Computed values

Within PBE+D3(BJ), Cs2Zn3N2O (P6/mmm, no. 191) (remark: doubtful: it includes the strain energy of another functional's geometry) is found to have a heat of formation of 0.07 eV atom⁻¹.

Li3AgB4C4 (P2/m) was studied in GGA-PBE, where its heat of formation equals -0.19 eV atom⁻¹.

Within optB88-vdW, La2InPbSi2 (Imm2, no. 44) (remark: doubtful: it includes the strain energy of another functional's geometry) is found to have a heat of formation of -0.36 eV atom⁻¹.

Within revPBE, VMoS5 (I4mm, no. 107) (remark: doubtful: it includes the strain energy of another functional's geometry) is found to have a heat of formation of -0.18 eV atom⁻¹.